r2SCAN with HSE06 band edges run on triclinic HZO in P-1, Si_O, ordered alloy, Wyckoff position 2i with 1 Hf, 2 Zr and 1 O neighbors at an average distance of 2.20 Å (remark: such peaks were too low in GaN) finished: peak photon energy emitted if hole capture by the 0 charge state is radiative = 3.19 eV